First-principles data

According to r²SCAN+rVV10, Au3Sn (space group Pmmn) has a plasma frequency along a of 6.80 eV, a plasma frequency along b of 6.31 eV, a plasma frequency along c of 5.98 eV and a highest plasma frequency of any direction of 6.80 eV.

At the r²SCAN+rVV10 level, PdIn (space group P63/mmc) shows a plasma frequency along a of 7.97 eV, a plasma frequency along b of 7.97 eV, a plasma frequency along c of 5.06 eV and a highest plasma frequency of any direction of 7.97 eV.

According to r²SCAN+rVV10, Sc3SbTe2 (space group Immm) has a plasma frequency along a of 4.19 eV, a plasma frequency along b of 4.63 eV, a plasma frequency along c of 3.71 eV and a highest plasma frequency of any direction of 4.63 eV.

According to r²SCAN+rVV10, Sn₃SbAs₂ (space group I4/mmm, No. 139) has a plasma frequency along a of 8.27 eV, a plasma frequency along b of 8.27 eV, a plasma frequency along c of 7.98 eV and a highest plasma frequency of any direction of 8.27 eV.

According to r²SCAN+rVV10, TiWO4 (space group C2/m) has a plasma frequency along a of 1.76 eV, a plasma frequency along b of 1.57 eV, a plasma frequency along c of 1.86 eV and a highest plasma frequency of any direction of 2.12 eV.

At the r²SCAN+rVV10 level, Li₅Te₄I (space group I4/mmm, No. 139) shows a plasma frequency along a of 4.26 eV, a plasma frequency along b of 4.26 eV, a plasma frequency along c of 1.18 eV and a highest plasma frequency of any direction of 4.26 eV.

At the r²SCAN+rVV10 level, Hf₂Ge₃ (space group Pmmn, No. 59) shows a plasma frequency along a of 4.55 eV, a plasma frequency along b of 4.59 eV, a plasma frequency along c of 2.84 eV and a highest plasma frequency of any direction of 4.59 eV.

At the r²SCAN+rVV10 level, In₃SbTe₂ (space group Immm, No. 71) shows a plasma frequency along a of 5.69 eV, a plasma frequency along b of 6.29 eV, a plasma frequency along c of 5.45 eV and a highest plasma frequency of any direction of 6.29 eV.